Calculated properties

MoPt₂ (Immm), r²SCAN geometry, a < b < c setting | HSE06 hybrid DFT (remark: the lattice has imaginary phonons at 295 K in one or more functionals) | ballistic conductance per area (across the (001) plane) 0.570 ×10¹⁵ S/m² | ballistic conductance per area (across the (100) plane) 1.20 ×10¹⁵ S/m² | ballistic conductance per area (across the (010) plane) 0.760 ×10¹⁵ S/m² | ballistic conductance per area (across the (110) plane) 1.07 ×10¹⁵ S/m² | ballistic conductance per area (across the (101) plane) 1.16 ×10¹⁵ S/m² | ballistic conductance per area (across the (011) plane) 0.722 ×10¹⁵ S/m²
Ir (Fm3̄m), I at a vacancy trap site, I adjacent to 12 Ir | r2SCAN meta-GGA (remark: not checked against measurements; the small cell strains the interstitial, raising its energy) | binding energy of interstitial I to the vacancy (positive if they attract, without zero-point energy) 9.52 eV | binding energy of interstitial I to the vacancy (positive if they attract, with zero-point energy) 9.55 eV
wurtzite-structure AlN with 6.25% anion-site occupancy by oxygen and 2.08% charge-compensating metal-site vacancies, (0001) film at -3% biaxial strain, Al47N45O3 cell, single domain | r2SCAN+rVV10 (remark: this method missed its lab check) | piezoelectric constant d33,f of a clamped film (along its normal) 2.21 pm/V
the reaction MoHCp(CO)2* → MoH(CO)2* + (Cp)* on Mo(110) | harmonic transition-state theory on rev-vdW-DF2 (remark: this method missed its lab check on barriers; a lower path, on which other bonds change too, may exist; DFT didn't follow the whole path) | log10 of the forward rate constant in s⁻¹ (200 °C) -7.1 | log10 of the forward rate constant in s⁻¹ (300 °C) -3.4 | log10 of the forward rate constant in s⁻¹ (400 °C) -0.8 | log10 of the backward rate constant in s⁻¹ (300 °C, per site at unit coverages) -2.4
methylated a-SiO₂ slab modeling SiOCH, bearing 2.8 Si-CH₃ groups and 1.4 OH groups per nm², reaction Ru(chd)(CO)3 → Ru(chd)(CO)2* + CO (Ru(chd)(CO)3 = tricarbonyl(1,3-cyclohexadiene)ruthenium) at a full inhibitor layer of bis(dimethylamino)dimethylsilane (bound by SiMe2(NMe2)2 + H* → SiC4H12N* + C2H7N; 0.7 per nm²), cell footprint 1.45 nm², gas pressure set to 10 Pa | transition-state theory on rev-vdW-DF2//r2SCAN+rVV10 (remark: not checked against measurements; a spectator ligand has slipped on or left its metal; from a constrained structure, not a true saddle; one patch of a glass that a learned potential made; the constraint may raise the top; the slab may have a lower form; the true top may be higher; with estimated vibrations) | log10 of the rate constant of the reaction from the adsorbed state in s⁻¹ (250 °C) -11.0
asymmetric 35.4° grain boundary (1 -4 1)/(-11 -4 5) (Σ27) in CsCl-type OsAl | r2SCAN + Landauer transport (remark: this method missed its lab check on pure metals' clean boundaries) | specific resistance 1.84 fΩ m² | mean electron reflection probability (incident from the (1 -4 1) grain) 70.6 % | mean electron reflection probability (incident from the (-11 -4 5) grain) 71.4 % | Landauer conductance per area 0.3851 ×10¹⁵ S/m²
amorphous In-Ga-Zn oxide (In:Ga:Zn = 2:1:2), O atom (bonded to 2 In and 2 Zn; 3.08 Å from the defect) at an O vacancy (charge 0; the missing O was bonded to 3 In and 1 Ga; nearest metals Ga at 1.8 Å, In at 2.0 Å, In at 2.4 Å, In at 2.5 Å and Ga at 3.5 Å) | r2SCAN meta-GGA (remark: such values missed their lab check; a learned potential made the glass) | quadrupole coupling C_Q of ¹⁷O 2.05 MHz | field-gradient asymmetry η 0.14
AlNi₂Sc (Fm3̄m) | RPBE | lattice constant a 6.116 Å; vs experiment: a = 5.99 Å (MnCu2Al type)
amorphous In-Ga-Zn-O (In:Ga:Zn = 1:3:6), Zn atom (bonded to 4 O; 3.64 Å from the defect) at interstitial H (charge -1; as a hydroxyl; nearest metals Ga at 2.3 Å, Zn at 2.4 Å, Zn at 2.7 Å, Zn at 2.8 Å and In at 3.0 Å) | r2SCAN meta-GGA (remark: such values missed their lab check; a learned potential made the glass; metals trap two of the electrons, and in HSE06 such forms are almost never as stable as charge +1) | quadrupole coupling C_Q of ⁶⁷Zn 21.0 MHz | field-gradient asymmetry η 0.66
bare RuAl(110), surface Ru atom (bonded to H, 6 Al and 4 Ru, and to C and In of the adsorbate; 0.2 Å above the adsorbate-free surface's top heavy atom; one of 2 alike) beside intact adsorbed InMe3, coverage 1.00 per nm² | r2SCAN ΔSCF on r2SCAN+rVV10 geometries (remark: its lab check passed, but had no case like this; its calibration, in a metal, may not carry over; at best metastable, as a reacted form is lower) | core-level Ru 3d5/2 binding energy (from the Fermi level, calibrated to one measured line) 278.92 eV
amorphous In-Ga-Zn-O (In:Ga:Zn = 1:3:2), Zn atom (bonded to 4 O at 1.93 to 2.02 Å), quenched structure 7, no defects | r2SCAN with semicore states (remark: such values missed their lab check; a learned potential made the glass) | quadrupole coupling C_Q of ⁶⁷Zn 23.7 MHz
Si dangling bond back-bonded to three Si atoms near the Al₂O₃/Si(001) interface, d = 0.6 Å into Si, interface 2: lower Si(001)/Al₂O₃ | HISS (remark: one site in one model; the same calculation in HSE06 failed its lab check) | effective correlation energy U (charge 0) 0.98 eV